When an isolated sheet of germanium disulfide (GeS2) is calculated with HSE06, the theoretical band gap is 2.5 eV. We ran PBE on tetragonal ZrNbCN in No. 99 (-3% uniaxial strain along [001]) and found that its average volume per atom is 12 Å3/atom. We ran AM05 on trigonal kalsilite (KAlSiO4) (-2% biaxial strain in the (0001) plane) and found that its hole effective mass m_h* harmonically averaged over directions is 1.908 m_e, its strain energy is 4.371 meV per atom and its average in-plane stress (tensile positive) is -2.512 GPa. We ran PBEsol on trigonal NbMoN2 in No. 164 (at 10 GPa) and found that its average volume per atom is 10 Å3/atom.